Simulation summary

Crystal & Space group & Functional & Theoretical excess of the least direct gap over the band gap by DD-RSH-CAM [eV] \\
\hline
tetragonal BeSiAs$_2$ & P$\bar{4}$m2, #115 & DD-RSH-CAM with spin-orbit coupling & 0.31 \\
Zn2HfTiN4 & Pc & DD-RSH-CAM with spin-orbit coupling & 0.09 \\
orthorhombic Al$_2$ZnGeN$_4$ & Pmn2$_1$, #31 & DD-RSH-CAM with spin-orbit coupling & 0.00 \\
tetragonal Be$_3$ZnSe$_4$ & I$\bar{4}$2m, #121 & DD-RSH-CAM with spin-orbit coupling & 0.00 \\
monoclinic BiTlO$_2$ & C2/c, #15 & DD-RSH-CAM with spin-orbit coupling & 1.06 \\